DFT results

| compound | symmetry | system | experimental value | theory | remark | result |
|---|---|---|---|---|---|---|
| WMoN2 | P-6m2 | - | - | WC | - | average DOS within approximately ±0.2 eV of the Fermi level 0.548 states/eV per atom; mean Fermi velocity ⟨v_F⟩ 6.135 10⁵ m/s |
| PtS (platinum monosulfide) | #131 | (001) plane strained biaxially by +1.5%, remaining dimensions unchanged | PtS (tetragonal, B17, P42/mmc): band gap 0.64 eV (polycrystal, thermal gap, p-type) | PBE0@PBE | - | calculated lowest direct bandgap 2.332 eV |
| Ga6P3As2Sb | P1 | - | - | DFT-PBEsol | doubtful: it relaxed to a cell whose proportions differ from the given one's by over 8% | formation energy from the elements -0.29 eV per atom |
| CdZnSe2 | #156 | - | - | rev-vdW-DF2 | without LO-TO splitting | highest phonon wavenumber at q = 0 (without LO–TO splitting) 196 1/cm |